According to WC, CsRb₃Na₂O₆ (space group Pmm2) (remark: doubtful: it includes the strain energy of another functional's geometry) has a formation energy per atom of -1.00 eV per atom.
At the r²SCAN+D3(BJ) level, a two-dimensional structure of In₂Ga₄SeS₅ (space group Cm) (2 layers thick) shows an average nearest-neighbour interatomic distance of 2.389 Å, a vertical distance between the top and bottom atoms of 13.16 Å and a mean layer spacing of 8.015 Å.
At the PW91 level, Mg₂Zn₃S₃Se₂ (11-20) (space group R3m) (3.9 Å thin film) shows an electron affinity χ of 2.88 eV.
According to GGA-PBEsol, the (001) face of nickel monophosphide (NiP) (space group Pbca) (8.9 Å thin film) has a work function φ of 4.88 eV.
At the GGA-PBEsol level, a two-dimensional structure of lead(II) iodide (PbI₂) shows an IP of 6.32 eV.
According to GGA-PBE, ScCu₃ (100) (space group I4/mmm) (7.9 Å thin film) has a surface energy σ of 1.33 J m⁻².
According to GGA-PBEsol, the (11-20) surface of Sb2InP3 (space group P-6m2) (6.9 Å film) has a surface energy σ of 0.28 J m⁻².
According to PBE+D3(BJ), HfZrBr4Cl4 (space group P2) (remark: doubtful) has an average electron effective mass of 4.38 m0.
According to GGA-PBEsol, a neutral aluminum vacancy defect (site 6 of 6) in Ti₂TaNbAl₁₂ (space group Pmmm) (vs. pure elements, 32 atoms/cell) has a formation enthalpy of 2.85 eV.
At the GGA-PBE level, Ga substituting for Pd in Pd (space group Fm-3m) (1 in 27) (remark: doubtful) shows a density of electronic states g(E) within roughly 0.4 eV on either side of the Fermi level of 1.422 states/eV per atom.
According to GGA-PBE, selenium incorporated on the phosphorus sublattice in zinc-blende aluminium phosphide (on 1 of 16 sublattice sites) (remark: doubtful) has a total spin magnetic moment of the cell of 0.105 μ_B and a highest spin moment of any atom of 0.001 μ_B.
According to r²SCAN, Pd₂TeSe₃ (100) (space group P2₁) (18.2 Å thin film) (remark: doubtful: it includes the strain energy of another functional's geometry) has a surface energy σ of 0.45 J m⁻².
At the GGA-PBE level, the (001) face of hafnium germanate (HfGeO₄) (space group I4₁/a) (7.9 Å thin film) shows a computed direct band gap of 3.634 eV.
According to PET-OMAD-S (machine-learned potential), Pt₂CdSn (space group P-6m2) has a formation energy per atom of -0.38 eV per atom.
At the r²SCAN level, a neutral oxygen vacancy defect (next to 3 Al) in Al₄SnO₈ (space group C2/m) (vs. pure elements, 26 atoms/cell) (remark: doubtful: it includes the strain energy of another functional's geometry) shows a formation enthalpy of 6.92 eV.
At the r²SCAN level, the (100) face of thallium gallium telluride (TlGaTe₂) (space group I4/mcm) (4.2 Å thin film) shows an IP of 5.42 eV.
At the SevenNet-l3i5 (machine-learned potential) level, GeSiN₂O (100) (space group P2₁) (9.6 Å thin film) shows a surface energy σ of 1.67 J m⁻².
According to GGA-PBE, V₄Co₂Ni₂Si₃Ge (space group Fmm2) has a volumetric mass density of 6.036 g cm⁻³, an average nearest-neighbour interatomic distance of 2.340 Å, a lattice constant a of 7.735 Å, a lattice parameter b of 7.738 Å, a lattice parameter c of 10.96 Å and a Si–neighbour distance averaged over the 4 closest atoms of 2.356 Å.
At the GGA-PBE level, HfZr (space group P-6m2) shows a volume of 23.0 A^3/atom.
At the GGA-PBE level, zinc incorporated on the aluminum sublattice in Nb₄AlC₃ MAX phase (x_Zn = 16.7%) shows a lattice constant a of 3.141 Å, a lattice parameter c of 24.27 Å, an average distance from the impurity site to the 12 nearest atoms of 3.019 Å and a change in average atomic volume of -0.077 %.
At the PET-OMat-S+D3(BJ) (machine-learned potential) level, WMoS₃Te (space group Pm) shows a bulk modulus B of 56 GPa.
At the GGA-PBEsol level, PtNiGeSi (110) (space group P4mm) (7.0 Å thin film) shows a surface energy σ of 0.93 J m⁻².
According to GGA-PBEsol, the (11-20) face of barium disilicide (BaSi₂) (space group P6/mmm) (4.1 Å thin film) has an average nearest-neighbour interatomic distance of 2.686 Å, a film thickness (nucleus to nucleus) of 2.443 Å and a minimum nearest-neighbour distance of 2.287 Å.
At the GGA-PBE level, TaNbC₂ (11-20) (space group P-6m2) (7.5 Å thin film) shows a work function φ of 3.88 eV.
At the GGA-PBE level, Ti₃InO₆ (space group R3) shows a density of electronic states g(E) within roughly 0.4 eV on either side of the Fermi level of 0.567 states/eV per atom, a spin polarization around the Fermi energy of 65.22 %, a highest spin moment of any atom of 0.713 μ_B and an enthalpy of mixing ΔH_mix from the R-3c end members Ti₂O₃ and In₂O₃ of 91.98 meV per atom.
At the SCAN level, zirconium incorporated on the lutetium sublattice in LuGaO₃ (space group P3m1) (with 25% zirconium and -3.6% equibiaxial strain parallel to (0001) in the ordered crystal's frame) (remark: doubtful) shows a total spin magnetic moment of the cell of 0.079 μ_B and a highest spin moment of any atom of 0.005 μ_B.
At the rSCAN level, Zr substituting for Pb (site 2 of 2) in LiBiPb2O6 (space group R3) (1 in 6) (remark: doubtful: it includes the strain energy of another functional's geometry) shows a ΔE_sub of -7.87 eV.
According to GGA-PBEsol, a two-dimensional structure of gallium(II) selenide (GaSe) has an electron affinity χ of 3.78 eV.
According to DFT-LDA, In₂GaS₄ (space group P3m1) has a density of electronic states g(E) within roughly 0.2 eV on either side of the Fermi level of 0.437 states/eV per atom.
According to r²SCAN, the (001) surface of monoclinic InGaO3 (space group C2/m) (17.9 Å film) has a computed direct band gap of 0.939 eV. Measurements on bulk InGaO3 (β-Ga2O3 type, C2/m) find a band gap of 3.3 eV (approximate).
At the GGA-PBE level, Nb₂CO (space group R-3m) shows a lattice constant a of 3.182 Å, a lattice parameter c of 15.84 Å, a volumetric mass density of 7.671 g cm⁻³, an average nearest-neighbour interatomic distance of 2.209 Å and a minimum nearest-neighbour distance of 2.150 Å.
According to DFT-LDA, the (11-20) surface of ScNbCo2Sb2 (space group R3m) (4.2 Å film) has an IP of 4.27 eV.